Computed values

CsHg<sub>2</sub>Br<sub>5</sub> in P2<sub>1</sub>/m, No. 11 by r²SCAN+rVV10 → vibrational free energy (50 K) 12 meV/atom, vibrational free energy (100 K) -1 meV/atom, vibrational free energy (200 K) -40 meV/atom, vibrational free energy (298 K) -92 meV/atom, vibrational free energy (600 K) -294 meV/atom, vibrational free energy (1000 K) -623 meV/atom
rhombohedral Ca<sub>3</sub>SiO<sub>5</sub> in R3m, No. 160, for T = 300 K by r²SCAN → lattice thermal conductivity 2.8 W/(m K), isotopically pure lattice thermal conductivity 2.9 W/(m K), lattice thermal conductivity in 100 nm grains 2.5 W/(m K), lattice thermal diffusivity 1.2 mm²/s, isochoric heat capacity 2.28 MJ/(m³ K), heat capacity weighted anharmonic linewidth percent of frequency 2.7
Zr<sub>3</sub>Te in I-4, No. 82, for T = 600 K by r²SCAN (remark: metallic, and in good metals electrons carry most of the heat; the lattice part leaves out scattering by electrons, so may be too high) → lattice thermal conductivity (a) 1.4 W/(m K), lattice thermal conductivity (b) 1.4 W/(m K), lattice thermal conductivity (c) 2.2 W/(m K)
SnHPO<sub>3</sub> in Cc, No. 9 by r²SCAN+rVV10 and r²SCAN → strongest Raman line 2451 cm-1, strongest Raman line percent of area 21, strongest Raman line efficiency 190 ×10⁻⁹ per cm per sr, total Raman efficiency 870 ×10⁻⁹ per cm per sr, mean electronic permittivity 3.49
RbSm<sub>2</sub>CuSe<sub>4</sub> in Cmcm, No. 63 by r²SCAN+rVV10 → highest phonon frequency 216 cm-1, highest longitudinal phonon frequency at gamma 216 cm-1, mean phonon frequency 121 cm-1, Debye temperature of the mean phonon frequency 232 K, widest phonon gap 0 cm-1, zero point energy 22.5 meV/atom
Ga<sub>2</sub>Te<sub>3</sub> in I4<sub>1</sub>md, No. 109, p-type conduction by HSE06 + SOC → Seebeck coefficient at 600 K (doping 1e+18 per cm³) 498 μV/K, Seebeck coefficient at 600 K (doping 1e+19 per cm³) 306 μV/K, Seebeck coefficient at 600 K (doping 1e+20 per cm³) 154 μV/K, Seebeck coefficient at 600 K (doping 1e+21 per cm³) 63 μV/K
La<sub>3</sub>CuSnS<sub>7</sub> in P6<sub>3</sub>, No. 173 by r²SCAN (remark: signs depend on the cell's orientation) → piezoelectric stress coefficient (e14) 0.02 C/m², piezoelectric stress coefficient (e15) 0.13 C/m², piezoelectric stress coefficient (e31) 0.40 C/m², piezoelectric stress coefficient (e33) -1.48 C/m²
ZrGeO<sub>4</sub> in I4<sub>1</sub>/a, No. 88, n-type conduction by r²SCAN + SOC → Seebeck coefficient at 300 K (doping 1e+18 per cm³) -663 μV/K, Seebeck coefficient at 300 K (doping 1e+19 per cm³) -465 μV/K, Seebeck coefficient at 300 K (doping 1e+20 per cm³) -271 μV/K, Seebeck coefficient at 300 K (doping 1e+21 per cm³) -100 μV/K